DFT results

Task: estimate the r2SCAN result for interfacial Au in the Cu(111)/bcc-Ta(110) coincidence-lattice supercell (A = 0.78 nm² per solute, coincidence lattice of 14:10 surface meshes, azimuthal rotation 10.2°, Ta strained by 3.1% and -2.7%) (remark: this method missed its lab check; an idealized interface, with no sites tried inside the Ta; the conductor would break within itself first).
Answer: Rice-Wang embrittlement energy per solute atom, signed negative for embrittlers and positive for cohesion enhancers, solute ending up on the Cu fracture surface -0.25 eV and change in work of separation per unit area (solute on the Cu fracture surface) -0.05 J/m2

Q: What does r2SCAN give for Ta solute atom at a CSL interface of Mo(110) and Ru(0001) (A = 1.05 nm² per solute, coincidence lattice of 15:16 surface meshes, azimuthal rotation 24.7°, Ru strained by 3% and 0.9%) (remark: this method missed its lab check; an idealized interface, with no sites tried inside the Ru)?
A: The Rice-Wang embrittlement energy per solute atom, signed negative for embrittlers and positive for cohesion enhancers, solute ending up on the Ru fracture surface is 0.99 eV and the change in work of separation per unit area (solute on the Ru fracture surface) is 0.15 J/m2.

Task: estimate the r2SCAN result for Cl substituting for Co at the coincidence interface of Si-terminated CoSi2(111) with Ru(0001) (A = 0.86 nm² per solute, coincidence lattice of 7:13 surface meshes, azimuthal rotation 5.2°, Ru strained by 2% and 2%) (remark: this method missed its lab check; an idealized interface, with no sites tried inside the Ru; the conductor would break within itself first).
Answer: effect of solute on work of separation, per solute atom, Rice-Wang (positive = cohesion-enhancing, negative = embrittling), CoSi$_2$-side fracture surface carrying the solute -3.04 eV and change in work of separation per unit area, solute on the CoSi$_2$ fracture surface -0.57 J/m2

Task: estimate the PBEsol result for Cl at the Σ19 (116)[1$\bar{1}$0] symmetric tilt grain boundary in bcc Mo (one solute per 0.61 nm² of boundary area) (remark: only its sign in r2SCAN was checked against measurements).
Answer: solute-induced change in the work of separation per solute atom in the Rice-Wang model, lowest-energy site on either fracture surface (negative = embrittling) -2.87 eV

Task: estimate the PBEsol result for Si-site W at the Σ11 symmetric tilt grain boundary with (113) boundary plane and [1$\bar{1}$0] tilt axis in fluorite CoSi$_2$ (one solute per 0.94 nm² of boundary area) (remark: not checked against measurements; the fracture surfaces are metastable).
Answer: Rice-Wang change in cleavage work per impurity atom (negative when embrittling), impurity left in place on cleavage 0.66 eV

Task: estimate the r2SCAN result for interstitial N at the coincidence interface of tetragonal MoSi2(110) with N-terminated TiN(111) (1 solute per 0.71 nm², 4:9 surface unit cell match, twist angle 0.1°, TiN strain 0.9% and 0.6%) (remark: this method missed its lab check; an idealized interface, with no sites tried inside the TiN; the fracture surfaces are metastable).
Answer: effect of solute on work of separation, per solute atom, Rice-Wang (positive = cohesion-enhancing, negative = embrittling), TiN-side fracture surface carrying the solute 0.98 eV and change in work of separation per unit area, solute on the TiN fracture surface 0.22 J/m2

Q: What does r2SCAN give for Cu-doped Σ5 (001) twist grain boundary in fcc Ir (one solute per 0.74 nm² of boundary area) (remark: only its sign was checked against measurements)?
A: The solute-induced change in the work of separation per solute atom in the Rice-Wang model, lowest-energy site on either fracture surface (negative = embrittling) is -0.49 eV and the change in the Griffith work of interfacial separation due to the solute (most stable site on either fracture surface) is -0.11 J/m2.

Task: estimate the RPBE result for Al at the coincidence interface of Rh(111) with β-Si3N4(0001) (one solute atom per 1.56 nm², matched at 25:3 surface cells, rotated by 30°, Si3N4 strained by 2% and 2%) (remark: the same calculation in r2SCAN missed its lab check; an idealized interface, with no sites tried inside the Si3N4).
Answer: Rice-Wang embrittlement energy per solute atom, signed negative for embrittlers and positive for cohesion enhancers, solute ending up on the Rh fracture surface 0.07 eV

Q: What does RPBE give for Cl at the Σ27(115)[1$\bar{1}$0] STGB in fcc Cu (one solute per 1.00 nm² of boundary area) (remark: only its sign in r2SCAN was checked against measurements)?
A: The solute-induced change in the work of separation per solute atom in the Rice-Wang model, lowest-energy site on either fracture surface (negative = embrittling) is -3.37 eV.

Q: What does RPBE give for Cu segregant at the O-terminated Ir(111)/SiO$_2$(0001) coincidence interface (SiO$_2$ as α-quartz) (1 solute per 0.83 nm², 13:4 surface unit cell match, twist angle 13.9°, SiO$_2$ strain -0.4% and -0.4%) (remark: the same calculation in r2SCAN missed its lab check; an idealized interface, with no sites tried inside the SiO2; the partner has distorted; the fracture surfaces are metastable; the bare oxygen-rich face may have a lower form)?
A: The Rice-Wang embrittlement energy per solute atom, signed negative for embrittlers and positive for cohesion enhancers, solute ending up on the Ir fracture surface is 0.64 eV.

Task: estimate the RPBE result for interstitial C at the metastable form of the Σ5 (310)[001] symmetric tilt grain boundary in θ-CuAl2 (one solute per 0.91 nm² of boundary area) (remark: not checked against measurements; a lower structure may exist).
Answer: solute-induced change in the work of separation per solute atom in the Rice-Wang model, lowest-energy site on either fracture surface (negative = embrittling) -0.02 eV

Q: What does r2SCAN give for the Mo(110)/BCC Ta(110) coincidence interface doped with O (A = 0.63 nm² per solute, coincidence lattice of 9:8 surface meshes, azimuthal rotation 19.5°, Ta strained by 1.1% and 1.1%) (remark: this method missed its lab check; an idealized interface, with no sites tried inside the Ta; an atom of the conductor has entered the other material)?
A: The Rice-Wang embrittlement energy per solute atom, signed negative for embrittlers and positive for cohesion enhancers, solute ending up on the Mo fracture surface is -1.46 eV and the change in work of separation per unit area (solute on the Mo fracture surface) is -0.37 J/m2.

Q: What does RPBE give for interstitial C at the coincidence interface of tetragonal MoSi2(110) with Ru(0001) (one solute atom per 1.24 nm², matched at 7:19 surface cells, rotated by 4.2°, Ru strained by 1.6% and 1.3%) (remark: the same calculation in r2SCAN missed its lab check; an idealized interface, with no sites tried inside the Ru; the conductor would break within itself first)?
A: The effect of solute on work of separation, per solute atom, Rice-Wang (positive = cohesion-enhancing, negative = embrittling), MoSi$_2$-side fracture surface carrying the solute is -0.55 eV.

Task: estimate the RPBE result for the (112)[1$\bar{1}$0] symmetric tilt GB of C11b MoSi$_2$ with an interstitial H solute (one solute per 0.82 nm² of boundary area) (remark: not checked against measurements).
Answer: solute-induced change in the work of separation per solute atom in the Rice-Wang model, lowest-energy site on either fracture surface (negative = embrittling) -0.47 eV

Task: estimate the r2SCAN result for substitutional Ti on the Al site at the Σ3 (112)[1$\bar{1}$0] symmetric tilt grain boundary of CsCl-type IrAl (one solute per 0.88 nm² of boundary area) (remark: not checked against measurements).
Answer: solute-induced change in the work of separation per solute atom in the Rice-Wang model, lowest-energy site on either fracture surface (negative = embrittling) -0.27 eV, change in the Griffith work of interfacial separation due to the solute (most stable site on either fracture surface) -0.05 J/m2 and ΔE$_{seg}$,surf vs substitutional site in bulk IrAl, most stable site on either fracture surface, negative if bound -0.56 eV

Q: What does r2SCAN give for S at the coincidence interface of Cu(111) with β-Si3N4(0001) (one solute atom per 0.50 nm², matched at 9:1 surface cells, rotated by 0°, Si3N4 strained by -0.3% and -0.3%) (remark: this method missed its lab check; an idealized interface, with no sites tried inside the Si3N4; the conductor would break within itself first; the fracture surfaces are metastable)?
A: The Rice-Wang embrittlement energy per solute atom, signed negative for embrittlers and positive for cohesion enhancers, solute ending up on the Cu fracture surface is -1.74 eV and the change in work of separation per unit area (solute on the Cu fracture surface) is -0.56 J/m2.